## MgV3N in Pm-3m, on the lattice of MgTi3N
DFT (PBEsol) results
elastic stiffness c44: 47.45 GPa
highest spin moment of any atom: 0.544 μ_B
νH: 0.362
polycrystalline longitudinal elastic wave velocity vl: 5.557 km s⁻¹
S-wave velocity of the polycrystalline material: 2.584 km s⁻¹
Debye temperature (elastic): 356.8 K

## Sr2PtGe in R3m
MACE-MPA-0 (machine-learned potential) results
elastic stiffness c44: 6.12 GPa
νH: 0.310